Calculations on BaTa2Se2S4 (Cm, No. 8) (at 0.5 GPa) with DFT (r2SCAN) yield a computed bandgap energy of 1.29 eV.

Calculations on HfZrVTe6 (R3, No. 146) with SCAN+rVV10 (remark: doubtful: it includes the strain energy of another functional's geometry) yield a ΔH_f of -0.72 eV per atom.

With DFT-PBEsol, we obtain for TaMoN (P4/nmm, No. 129) an elastic stiffness constant C33 of 563.7 GPa, an elastic stiffness constant C44 of 148.5 GPa, a Poisson's ratio (Hill) of 0.264, an aggregate compressional wave velocity V_P of 6.586 km/s, a polycrystalline transverse sound velocity of 3.731 km/s and a θ_D from elastic constants of 537.0 K.

Calculations on LiCu7O4 (C2/m, No. 12) with vdW-DF-cx (remark: doubtful: it includes the strain energy of another functional's geometry) yield a ΔH_f of -0.56 eV per atom.

Calculations on Cd4In2AsPN8 (Pm, No. 6) with PET-OMat-S (machine-learned potential) yield a ΔH_f of 0.06 eV per atom.

Calculations on Sc2TaVO8 (Amm2, No. 38) with DD-RSH-CAM yield a computed bandgap energy of 6.39 eV.

With DFT-PBEsol, we obtain for TiMoTaC3 (P3m1, No. 156) (-3% uniaxial strain along [0001]) a DOS within ~0.2 eV of E_F of 0.391 states/eV per atom, a total energy per atom referenced to zero strain of 12.91 meV per atom and a uniaxial normal stress (compression negative) of -13.18 GPa.

With r2SCAN+D3(BJ), we obtain for Hf4SnS7Se3 (P3m1, No. 156) (+2.4% uniaxial strain along [11-20]) a volume of 23.6 Å³/atom.

With DFT (r2SCAN), we obtain for Sn9Si2C (P3m1, No. 156) a volume of 29.2 Å³/atom.

With r2SCAN+D3(BJ), we obtain for Zr4Pd5In (P4/mmm, No. 123) (+1% uniaxial strain along [110]) a volume of 18.2 Å³/atom.

Calculations on RbLi2CrO4 (I-42m) (spins alternating (110) planes) with vdW-DF-cx (remark: doubtful: it includes the strain energy of another functional's geometry) yield a ΔE vs. ferromagnetic start of -0.39 meV per Cr atom.

With DFT-PBEsol, we obtain for ScAgS2 (P3m1, No. 156) a θ_D from elastic constants of 271.6 K.